Computed values

free-standing brookite TiO2(001) slab with 6 cation layers, indexed on a 9.2 × 5.4 × 5.1 Å cell, with 2 × (O added as a peroxide) on each face per 50 Å² cell by r2SCAN+rVV10 (remark: not checked against measurements) → surface formation energy (mean of both faces, relative to the crystal and free O2 at 0 K) 1.64 J m-2, oxygen adsorption energy E_ads per adatom in the peroxo configuration, with respect to the clean film and O2 (exothermic if negative) 0.361 eV, absolute electrostatic potential energy difference between the vacuum regions on either side of the slab 0.08 eV, ionisation potential shift relative to the clean slab (measured from the bulk valence band maximum, averaged over the two faces) 0.23 eV
HfO2 (polar orthorhombic Pca2₁) doped with Be on 3.12% of the cation sublattice and charge-balanced by vacancies on 1.56% of O sites, (111) film at +2% biaxial strain, one quasi-random Hf31BeO63 cell, single domain, axis 1 the long one and 3 along the polarization as counted from fluorite by LDA (remark: not checked against measurements) → stiffness coefficient C11 335 GPa, stiffness coefficient C22 376 GPa, stiffness coefficient C33 370 GPa, stiffness coefficient C23 116 GPa, stiffness coefficient C13 99 GPa, stiffness coefficient C12 123 GPa
Si0.5Ge0.5(100)(2×1)-H with all dimer atoms singly H-terminated, reaction Si-H* + GaMe3 → Si-GaMe2* + CH4 (ligand exchange on a hydrogen-ended surface), 1.22 nm² cell by transition-state theory on ωB97M-V//r2SCAN+rVV10 (remark: not checked against measurements; one random arrangement of the alloy) → log10(k/s⁻¹) from the adsorbed state at 300 °C 0.1, log10(k/s⁻¹) from the adsorbed state at 400 °C 1.9
CH3O(ads) on Ru(0001), 1.02 nm² cell by rev-vdW-DF2 → mean energy of formation per adspecies at a surface density of 8.8 nm⁻², relative to CH4(g), H2O(g) and H2(g) 0.72 eV, mean energy of formation per adspecies at a surface density of 9.8 nm⁻², relative to CH4(g), H2O(g) and H2(g) 0.84 eV, mean energy of formation per adspecies at a surface density of 10.8 nm⁻², relative to CH4(g), H2O(g) and H2(g) 1.03 eV, mean energy of formation per adspecies at a surface density of 11.8 nm⁻², relative to CH4(g), H2O(g) and H2(g) 1.18 eV